Computed values

Calculations on monoclinic Pb6S2Te3Se (#8) with r2SCAN+rVV10 (remark: doubtful: it includes the strain energy of another functional's geometry) yield a formation energy of -0.59 eV/atom.
Calculations on tetragonal rubidium tetrachloromanganate(II) (#139) with hybrid DFT (HSE06) yield a theoretical band gap of 5.26 eV.
Calculations on BaMgAsH (P3m1) with DFT-PBEsol yield an elastic constant C13 of 24.30 GPa, an elastic constant C33 of 36.69 GPa, an elastic constant C44 of 36.37 GPa, a Poisson's ratio (Hill average) of 0.216, a longitudinal speed of sound in a polycrystal of 4.135 km/s and a transverse speed of sound in a polycrystal of 2.489 km/s.
Calculations on tetragonal barium indate (#123) with AM05 yield a lowest optical phonon at the zone centre (negative if imaginary) of 25.01 cm⁻¹.
Calculations on CuNCO (Cmcm) with rVV10 yield a hole mass (harmonic mean over directions) of 1.111 m_e, a shear modulus (Hill average) of 11.60 GPa, a Young's modulus (Hill average) of 29.66 GPa, a highest zone-centre vibration of the computed cell of 2070 cm⁻¹ and a Poisson's ratio (Hill average) of 0.279.
Calculations on tetragonal CoPdZn2N (#123) with MACE-MPA-0 (machine-learned potential) yield a lowest optical phonon at the zone centre (negative if imaginary) of -36.21 cm⁻¹.
With CHGNet 0.3.0+D3(BJ) (machine-learned potential), we obtain for hexagonal ordered In0.25Al0.75Se (#186) (at a pressure of 3 GPa) (remark: without LO-TO splitting) a highest zone-center phonon of 426 cm-1.
Calculations on orthorhombic Ga3AlP2As2 (#25) (at a pressure of 1.5 GPa) with hybrid DFT (HSE06) yield a theoretical smallest direct gap of 2.069 eV.
With AM05, we obtain for tetragonal Y2IrSi2 (#127) a theoretical band gap of 0.00 eV.
With hybrid DFT (HSE06), we obtain for cubic InMgF3 (#221) a theoretical band gap of 3.75 eV.
With TASK, we obtain for tetragonal Al3P2N (#115) (remark: doubtful) a hole mass (harmonic mean over directions) of 0.565 m_e.
With r2SCAN+SOC, we obtain for orthorhombic SrAl2PtPb (#42) a density of states within about 0.4 eV of the Fermi level of 0.338 states/eV per atom.
With PET-OMAD-S (machine-learned potential), we obtain for rhombohedral Ca2BN2Br (#166) a mean lattice thermal conductivity at 300 K of 5.402 W/(m K), a lattice thermal conductivity across the c axis at 300 K of 6.425 W/(m K), a lattice thermal conductivity along the c axis at 300 K of 3.355 W/(m K) and a mean lattice thermal conductivity at 300 K with a single isotope of each element of 5.502 W/(m K).
With DFT-PBEsol, we obtain for tetragonal YGeTe (#129) a density of states within about 0.2 eV of the Fermi level of 0.514 states/eV per atom, a shear modulus (Hill average) of 41.14 GPa, a Young's modulus (Hill average) of 102.3 GPa, an elastic constant C11 of 122.2 GPa, an elastic constant C12 of 44.47 GPa and an elastic constant C13 of 42.51 GPa.
Calculations on hexagonal yttrium dialuminide (#191) (ε_biax = -1% in the (0001) plane) with hybrid DFT (HSE06) (remark: doubtful) yield an energy relative to the unstrained cell of 2.563 meV/atom.
Calculations on orthorhombic Pb2ZnS3 (#71) with mBJ (remark: doubtful) yield a hole mass (harmonic mean over directions) of 0.347 m_e.